## CoNi4Ag3 [P4mm], (100) plane strained biaxially by -1.5%
PBEsol+DMFT results
max. long-lived d moment (PM state): 1.549 Bohr magnetons
maximum equal-time d-shell moment: 1.822 Bohr magnetons

## Pd6BiAs [R-3m], uniaxial strain ε = -0.75% along [0001]
DFT (r2SCAN) results
avg. transverse strain ε_T: 0.229 %